Calculated properties

Crystal	Symmetry	System	Functional	Remark	Result
trinickel silicide	Pm-3m, #221	vanadium diffusing interstitially	r²SCAN	-	vanadium Bader net charge in the minimum-energy state 1.16 e; magnetic moment of V in the lowest-energy state 1.04 μ_B; relaxation volume in the lowest-energy state 22.7 Å3; shortest V–Ni interatomic distance in the most stable configuration 2.46 Å; shortest V–Si interatomic distance in the most stable configuration 2.60 Å
silicon diffusing along a symmetric Σ3 (111)[1-10] tilt grain boundary in BCC tungsten	-	-	r²SCAN	this method missed its lab check	Si interstitial(cy) migration barrier along [1-10] 2.43 eV; Si interstitial(cy) migration barrier along [11-2] 2.43 eV
the reaction MoCp2Cl2(g) + 2 Al(CH3)3(g) → Mo(s) + 2 Al(CH3)2Cl(g) + 2 CpH(g) + 1/2 CH3CCH(g) + 1/2 CH4(g)	-	-	rev-vdW-DF2	this method missed its lab check, putting depositions too far uphill	electronic contribution to the reaction energy -0.11 eV; reaction free energy at 200 °C with each gas at 1 bar -1.73 eV; reaction free energy at 300 °C with each gas at 1 bar -2.04 eV; reaction free energy at 400 °C with each gas at 1 bar -2.35 eV
amorphous ternary oxide containing gallium and zinc in a mole ratio of 1 to 1	-	Ga atom (bonded to 5 O; to 4 O without the defect; 3.43 Å from the defect) at interstitial H (charge -1; as a hydroxyl; nearest metals Zn at 2.4 Å, Zn at 2.5 Å, Ga at 2.6 Å, Zn at 2.7 Å and Ga at 2.9 Å)	r²SCAN	such values missed their lab check; a learned potential made the glass; metals trap two of the electrons; the sign means little, as η is near 1	C_Q (e²qQ/h) of ⁷¹Ga -8.5 MHz; EFG asymmetry parameter η 0.98
amorphous ternary oxide containing gallium and zinc in a mole ratio of 1 to 5	-	Ga atom (neighbours O at 1.82, 1.82, 1.83 and 1.93 Å; nearest metal Zn at 3.04 Å; 2.48 Å from the defect) at interstitial H (charge +1; as a hydroxyl; nearest metals Ga at 2.5 Å, Zn at 2.6 Å, Zn at 2.9 Å, Zn at 2.9 Å and Zn at 3.0 Å)	r²SCAN	not checked against measurements; a learned potential made the glass; without the cell's charged background, about 0.2 eV higher per unit of positive charge; with the core hole its sign may differ	initial-state Ga 1s core-level binding energy shift relative to the Ga average in the defect-free film 0.56 eV; initial-state Ga 1s core-level binding energy shift relative to the same atom in the defect-free structure 0.54 eV
bare TiN(100)	-	N atom (bonded to 2 C and Si, and to Ti of the surface) of intact adsorbed SiH3(NMe2), coverage 0.86 per nm²	r2SCAN ΔSCF on r2SCAN+rVV10 geometries	its lab check passed, but had no case like this	initial-state contribution to the N 1s core-level shift relative to the substrate peak 1.23 eV
gaseous MoOCl(OiPr)	-	name: chloro(isopropoxo)oxomolybdenum	G0W0@ωB97X-D3(BJ)//ωB97X-D3(BJ)	not checked against measurements	negative of the energy of occupied level 13 relative to vacuum, counted from the highest, degenerate levels grouped 13.6 eV; negative of the energy of occupied level 14 relative to vacuum, counted from the highest, degenerate levels grouped 13.6 eV; negative of the energy of occupied level 15 relative to vacuum, counted from the highest, degenerate levels grouped 14.2 eV; negative of the energy of occupied level 16 relative to vacuum, counted from the highest, degenerate levels grouped 14.4 eV; negative of the energy of occupied level 17 relative to vacuum, counted from the highest, degenerate levels grouped 14.5 eV; negative of the energy of occupied level 18 relative to vacuum, counted from the highest, degenerate levels grouped 15.5 eV
zinc-blende gallium(III) arsenide	-	Bi_Ga defect, global-minimum configuration found for each charge state	HSE06	-	Ω_rel at q = 0 23.6 Å3; biaxial strain coefficient of the formation energy, (001) plane, tensile strain positive, charge state q = 0 -122 meV/%; strain coefficient of the formation energy for uniaxial stress along [110], tension positive, charge state q = 0 -60 meV/%
gaseous Si(allyl)(OMe)3⁺	-	doublet, cation of: (allyl)trimethoxysilane	ωB97X-D3(BJ)	-	Hirshfeld atomic charge of Si 0.58 e; Hirshfeld partial charge on the allyl moiety 0.56 e; net Hirshfeld charge per methoxo group -0.05 e; Hirshfeld spin density on Si 0.07; Hirshfeld ρs(C3H5) 0.85; Hirshfeld spin population on each methoxy ligand 0.02
monoclinic Hf0.75Zr0.25O2, space group P21/c, doped with magnesium (6.25% of cation sites) and containing 3.12% compensating oxygen vacancies	-	relaxed lattice parameters and positions (zero stress), one Hf23Zr7Mg2O62 SQS, no configurational averaging	r²SCAN	not checked against measurements	min(apc, bpc, cpc) 5.130 Å; intermediate-length cell edge in the pseudocubic setting 5.161 Å; longest cell edge in the pseudocubic setting 5.300 Å
RuH2(PF3)4(ads) on PF3-precovered Ru(0001) with a PF3 areal density of 1.9 × 10^14 cm⁻²	-	in-plane cell area 1.59 nm²	rev-vdW-DF2	an adsorbed state may be short-lived; it may split as it lands	adsorbate net charge from Bader charge analysis -0.03 e; change in work function due to adsorption -0.61 eV; maximum harmonic vibrational wavenumber of the adsorbate 1919 cm-1
dissociation AlH2(acac)* → AlH2* + acac* on the Al/Ru-terminated RuAl(110) surface	-	acac: acetylacetonate	rev-vdW-DF2	this method missed its lab check; only an estimate, as no saddle converged	barrier height from the adsorbed reactant to the transition state 2.40 eV; ETS relative to the gas-phase reactant -1.37 eV
hafnium orthosilicate	I4_1/amd, #141	Si_Hf–Ti_Hf pair, charge +1, spin 1/2, about C1 symmetry, nucleus: O with 2 Si at 1.65 to 1.72 Å, 2.68 Å from the atom with the most spin	DD-PBE0 on HSE06 geometries	-	¹⁷O hyperfine coupling (Axx + Ayy + Azz)/3 -6.55 MHz; ¹⁷O dipolar hyperfine coupling T (A∥ = a_iso + 2T) -7.33 MHz; eQV_zz/h at the ¹⁷O nucleus -7.07 MHz; atomic spin population (Voronoi partitioning) 0.038 electrons
pristine Ir(111) slab	-	band of the rock of CH3 bonded to Si (mixed with the antisymmetric Si-C stretch of CH3 bonded to Si; the 2nd highest in wavenumber of 3 such; 2 modes per cell) at the reacting site after the step SiHMe3 → SiMe3* + H*, in-plane cell area of 1.0 nm²	r2SCAN+rVV10	not checked against measurements; the product may have lower forms	per-cell infrared absorption intensity for light polarized normal to the surface 0.1 km/mol
amorphous InGaZnO4 with 6.9 OH/nm²	-	reaction O-SnBr3* + H2O → O-SnBr2(OH)* + HBr (co-reactant's ligand exchange; following O-H* + SnBr4 → O-SnBr3* + HBr; the grafted Sn is bonded to three O of the surface), A = 1.16 nm² per surface cell	r2SCAN+rVV10	one patch of a glass that a learned potential made	ZPE correction to the adsorption energy of the unreacted adsorbed state 0.10 eV
clean β-Si3N4(0001) surface	-	C atom (in C2F2; bonded to F and C, and to N of the surface) of reacted hexafluorobutadiene (split into C2F3 (on N and Si), C2F2 (on N and Si) and F (on Si)), adsorption density 0.67 nm⁻²	r2SCAN on r2SCAN+rVV10 geometries	the surface is metastable, as it has a lower form; other products may be lower	ground-state Bader charge of C 0.87 e; final-state Bader charge of C, including the core-hole charge -0.11 e; adsorbate Bader electron gain in the core-hole state (overstates charge transfer) 0.92
the reaction NH3* + O* → NH2* + OH* on Si-terminated HfSi(210) (axes b < c < a)	-	-	rev-vdW-DF2	-	length of the breaking N-H bond in the transition state 1.44 Å; H-O bond length in the transition state (forming bond) 1.16 Å; modulus of the imaginary harmonic frequency of the transition structure on a rigid slab 897 cm-1; transition-state net Bader charge of the adsorbate -1.25 e; zero-point energy correction to the forward activation energy -0.16 eV
SiH2Cl2(ads) → SiH2Cl(ads) + Cl(ads) on Si-terminated NiSi2(111), CH2CHCH2-precovered at 5.2 nm⁻²	-	in-plane cell area 1.15 nm²	RPBE//rev-vdW-DF2	the surface itself rearranges; the layer has a lower arrangement that the search missed; the layer rearranges into a higher form than its reference, and a lower one may exist; the search may have missed a lower arrangement of the layer; the barrier may be too low, as DFT didn't follow the whole path	Ea of the reverse step, with the products adsorbed apart as the reference 1.38 eV
C	Fd-3m	Li on C's site, charge 0, spin 3/2, about C3v symmetry, nucleus: C with 4 C at 1.53 to 1.55 Å, 4.52 Å from the atom with the most spin, mean of 6 alike	r2SCAN on HSE06 geometries	in a test radical the isotropic part was over 25% off the all-electron value	A_iso(¹³C) 9.71 MHz; ¹³C anisotropic hyperfine parameter b (A∥ = a + 2b) 1.81 MHz
first intermediate for cleavage by aqueous F⁻ of the Si–N bond joining Si(OH)3 to NHSiH3 in a silicon nitride cluster model	-	2 further explicit waters, etchant at 1 mol/L, associative path; at this point: adduct	ωB97M-V/SMD//B3LYP-D4	-	Wiberg bond index of the Si–N bond to the leaving group 0.73; IAO partial charge of the central Si 1.86 e; IAO partial charge of the leaving nitrogen atom -1.19 e; Si-F Wiberg bond order (new bond) 0.43
amorphous ternary oxide containing gallium and zinc in a mole ratio of 5 to 1	-	Zn atom (bonded to 3 O and 1 H; to 4 O without the defect; 1.79 Å from the defect) at an O vacancy with one H 2.2 Å away (charge -1; as H on metal; the missing O was bonded to 2 Ga and 1 Zn; the metals nearest to the vacant site are Ga at 1.6 Å, Ga at 1.7 Å, Zn at 2.4 Å, Ga at 3.0 Å and Ga at 3.1 Å)	r²SCAN	not checked against measurements; a learned potential made the glass; metals trap two of the electrons; without the cell's charged background, about 0.2 eV higher per unit of positive charge; with the core hole its sign may differ	initial-state Zn 1s core-level binding energy shift relative to the Zn average in the defect-free film 0.76 eV; initial-state Zn 1s core-level binding energy shift relative to the same atom in the defect-free structure 0.49 eV
wet-etch step in which aqueous F⁻ breaks the Hf-O bond of the HfO2 cluster model HfF3-OHf(OH)3	-	3 additional explicit H₂O, etchant at 1 mol L⁻¹, path starting with binding of the new group at the metal center	ωB97M-V/C-PCM//B3LYP-D4	this method missed its lab check; the change with temperature is unreliable; the metal has fewer neighbors than in many solids, so may react far more easily than its film; the metal may hold too few waters; ωB97M-V's barriers on metals are below measured ones; forms with a further bridge, which can be much lower, were left out	base-10 logarithm of the per-bond Eyring rate in s⁻¹ at 80 °C and an etchant concentration of 1 mol L⁻¹ 0.8
the product complex of the gas-phase ligand exchange TaH2F3 + AlH3 → TaH3F2 + AlH2F	-	singlet	PW6B95-D3(BJ)//ωB97X-D3(BJ)	not checked against measurements	enthalpy relative to the separated reactants at 298 K -154.0 kJ mol⁻¹
HfO2 film on the Si(001) substrate	-	O atom (bonded to 2 Hf at 1.97 Å with an angle of 148°; 1.0 Å from the defect's centre; 2.6 Å into the amorphous HfO2 from the interface) at an O vacancy (charge +2; 2.7 Å into the amorphous HfO2 from the interface) in a stack	r2SCAN ΔSCF on HSE06 geometries	atoms' shifts narrowly missed their lab check; one small model of the interface; includes a wider rearrangement of the stack; atoms move off their sites	O 1s XPS peak shift toward higher binding energy from the average position inside the amorphous HfO2 before the defect is introduced -0.10 eV
Ta2O5 in the amorphous state	-	one Ne atom, most stable site in a single supercell, center 2.6 Å from the nearest unperturbed host atom, shortest guest–host distance d(Ne–O) = 2.66 Å	r2SCAN+rVV10	not checked against measurements; a learned potential made the glass	solution energy (relative to the free gas, negative if bound) -0.13 eV; zero-point correction to the dissolution energy 0.02 eV
gas-phase dissociative ionization e⁻ + Co(CO)(NO)(PMe3) → Co(CO)(NO) + PMe3⁺ + 2 e⁻	-	-	r2SCAN-D4//ωB97X-D3(BJ)	not checked against measurements	thermodynamic threshold energy at 0 K 9.44 eV
pristine copper (111) substrate	-	surface Cu atom (bonded to 9 Cu, and to Ge of the adsorbate; level with the adsorbate-free surface's top heavy atom) beside the adsorbed product of the step GeH4 → GeH3* + H*, adsorption density 1.14 nm⁻²	r2SCAN+rVV10	the product may have lower forms	d_min(Cu–Cu) 2.50 Å; max. Cu-Cu bond distance 2.60 Å; surface–adsorbate Cu–Ge bond length 2.42 Å
nitrogen-doped ZnSe (F-43m) with a dopant concentration of 3.4×10²⁰ atoms/cm³ (1.56% of the selenium replaced)	-	periodically doped with neutral impurities, r2SCAN cell parameters from before doping, excluding SOC	LAK on r2SCAN geometries	not checked against measurements	distance of EF below the VB edge 0.084 eV; conduction band edge energy measured from the Fermi level 2.315 eV
the reaction SiH3CH3* → CH3* + SiH3* on Si-terminated tetragonal MoSi2(112) precovered with 8.1 Cl per nm²	-	1.24 nm² cell	optB88-vdW//rev-vdW-DF2	the same calculation in rev-vdW-DF2 missed its lab check on clean surfaces' barriers; the layer has a lower arrangement that the search missed; the surface itself rearranges; the layer rearranges into a higher form than its reference, and a lower one may exist; may include a further rebuilding of the surface	ETS relative to the gas-phase reactant 2.28 eV; transition-state energy relative to that on the clean surface, both referenced to the gas phase 1.31 eV
AlSb	F-43m	C on Sb's site at the Sb core of the 30° Shockley partial, Burgers vector 1/6⟨112⟩, line along ⟨110⟩, glide plane (111), core structure: glide set, with its core atoms paired along the line, one defect per 17.5 Å of line	HSE06 on r2SCAN geometries	not checked against measurements	equilibrium charge state q at the dislocation core for EF = E_VBM + Eg/2 -1 e; most stable charge state in the bulk with the Fermi level at mid-gap -1 e
alpha-aluminum oxide	R-3c, #167	Ga_Al–H_i pair, total magnetic moment 0 μB for q = +1 and 1 μB for q = 0, metastable configuration at q = +1	DD-r2SCAN	one charge is never the lowest (negative U); one vibration describes it poorly; from an extrapolated curve; such values missed their lab check	Huang–Rhys factor in charge state 0, starting from the geometry of charge state +1 58
a-InGaZnO (In:Ga:Zn = 2:3:1)	-	Zn atom (bonded to 4 O at 1.88 to 2.13 Å), undefected host, quenched structure no. 4	r2SCAN with semicore states	such values missed their lab check; a learned potential made the glass; the sign means little, as η is near 1	⁶⁷Zn quadrupolar coupling constant C_Q 22.6 MHz